DFT results

r2SCAN+rVV10 gives AgInGa4Se8 (P1) a net moment of 0.0 μB/atom.
r2SCAN meta-GGA predicts that NiPd2Sc3 (P4/mmm) has a net moment of 0.0 μB/atom.
HSE06 hybrid DFT predicts that tetragonal O4TiZn2 has a net moment of 0.0 μB/atom.
r2SCAN meta-GGA predicts that CuNi2Te2 (Pmm2) has a net moment of 0.0 μB/atom.
r2SCAN meta-GGA predicts that BaCu6Si2 (Cmcm) has a net moment of 0.0 μB/atom.
r2SCAN+rVV10 predicts that AgAuO4Sc2 (Pbcm) has a net moment of 0.0 μB/atom.
r2SCAN+rVV10 gives Na2Pb2Se2Te (R-3m) a net moment of 0.0 μB/atom.
HSE06 hybrid DFT predicts that Ba12Sr4Ca7Mo8O45(BO3) (P1) (remark: the magnetic order is undecided) has a net moment of 0.0 μB/atom.
HSE06 hybrid DFT predicts that B2Fe3O6 (Pnnm) has a net moment of 0.0 μB/atom.
r2SCAN+U predicts that NiO16V3Y4 (C222) has a net moment of 0.0 μB/atom.
r2SCAN meta-GGA gives Al5Re3Sm4 (C2221) (remark: 4f moments left out) a net moment of 0.0 μB/atom.
HSE06 hybrid DFT predicts that AlTe (P63/mmc) has a net moment of 0.0 μB/atom.
r2SCAN+rVV10 gives Ac2C2N (I41/amd) a net moment of 0.0 μB/atom.
r2SCAN meta-GGA predicts that BCo8P3Pt16 (P4mm) (remark: the magnetic order is undecided) has a net moment of 0.0 μB/atom.
r2SCAN meta-GGA gives Co3Pt4Si (Cmmm) (remark: the magnetic order is undecided) a net moment of 0.8 μB/atom.
r2SCAN meta-GGA predicts that AuScSi (F-43m) has a net moment of 0.0 μB/atom.
r2SCAN+rVV10 predicts that MoZnGa2Al12Sb16 (I-42m) (remark: the magnetic order is undecided) has a net moment of 0.1 μB/atom.
r2SCAN meta-GGA predicts that Cd2Cr3IrS8 (C2/m) has a net moment of 0.0 μB/atom.
r2SCAN meta-GGA gives Co2Ni2Pt5 (C2/m) (remark: the magnetic order is undecided) a net moment of 0.0 μB/atom.
r2SCAN meta-GGA predicts that As4In4TeZn (Cc) has a net moment of 0.0 μB/atom.
r2SCAN+rVV10 gives S3Se2Ta11 (P21/m) a net moment of 0.0 μB/atom.
r2SCAN meta-GGA predicts that AsS6Sc5 (P-1) has a net moment of 0.0 μB/atom.
r2SCAN+rVV10 predicts that CsP3Si9 (Pmmn) has a net moment of 0.0 μB/atom.
r2SCAN+rVV10 gives K2Se22Zn21 (Pm) a net moment of 0.0 μB/atom.
r2SCAN meta-GGA predicts that CsF6NaOTe (Cmc21) has a net moment of 0.0 μB/atom.
r2SCAN meta-GGA gives In8S7Se15W7 (P3) a net moment of 0.0 μB/atom.
r2SCAN meta-GGA gives Ca4Ge6Y6Zn (P-31m) a net moment of 0.0 μB/atom.
HSE06 hybrid DFT gives GeMg3S4 (Pmmn) a net moment of 0.0 μB/atom.
HSE06 hybrid DFT gives Mg9Ni6Ga4O21 (P-1) (remark: the magnetic order is undecided) a net moment of 0.1 μB/atom.
HSE06 hybrid DFT predicts that CaMgS2 (R-3m) has a net moment of 0.0 μB/atom.
HSE06 hybrid DFT gives GaO12P3Ti2 (R-3c) a net moment of 0.0 μB/atom.
r2SCAN+rVV10 gives KInTe2 (I4/mcm) a net moment of 0.0 μB/atom.